First-principles data

Formula	Space group	System	observed	Method	Remark	Ionization energy [eV]
AlB5N6	C2	(100) face, t_film = 7.9 Å	-	PBEsol	-	6.82
K2HgTe2	C2/m	(010) face, t_film = 10.6 Å	-	PBEsol	-	4.66
Pb2SeTe	P4/nmm	(101) surface, 8.4 Å film	-	PBEsol	-	4.41
Rb2TeO2F4	C2/m	(110) surface, 20.7 Å film	-	r2SCAN	-	5.96
Ca2Cr3O8	C2/m	(110) face, t_film = 15.3 Å	-	HSE06	doubtful: the cells may be in different spin or electronic states, so their differences needn't come from the stated change	5.47
TlCO2H	Pnna	(001) face, t_film = 8.7 Å	-	HSE06	-	6.99
WMoAl2N4	P3m1	(11-20) face, t_film = 4.5 Å	-	r2SCAN	-	3.54
Mg2ZnO3	Cmc21	(100) face, t_film = 9.8 Å	-	LDA	-	5.54
HgS	P42/mnm	(110) face, t_film = 12.7 Å	HgS (phase not stated): ionisation energy = 5.9 eV (photoelectric threshold)	r²SCAN+D3(BJ)	-	5.90
RbKZn2P2	P-3m1	(11-20) face, t_film = 6.1 Å	-	r2SCAN	-	3.95
LaAuAsH	P3m1	(11-20) surface, 6.5 Å film	-	HSE06	-	4.43
Sn3GeS4Se4	Pm	isolated sheet, N = 2 layers	-	rVV10	-	6.09